Calculated properties

PBEsol+DMFT gives the Ti-Zn compound TiZn (P4/mmm, tetragonal) a largest lasting moment of a d shell in the paramagnet of 0.447 μB, a largest instantaneous moment of a d shell of 1.770 μB and a mass enhancement of the quasiparticles of 1.488.

PBEsol+DMFT predicts that Co(Ag) in silver aluminum sulfide (AgAlS₂) (P3m1, trigonal) (Co doping level: 11.1%) has a largest lasting moment of a d shell in the paramagnet of 1.932 μB and a largest instantaneous moment of a d shell of 1.978 μB.

PBEsol+DMFT gives Zn substituting for Al (site 1 of 4) in NiCu3Al2 (P3m1) (25% Zn) a largest lasting moment of a d shell in the paramagnet of 0.271 μB and a largest instantaneous moment of a d shell of 1.013 μB.

PBEsol+DMFT gives sodium gold cobalt oxide (Na₄AuCoO₅) (Cmcm, orthorhombic) a largest lasting moment of a d shell in the paramagnet of 3.668 μB and a largest instantaneous moment of a d shell of 3.706 μB.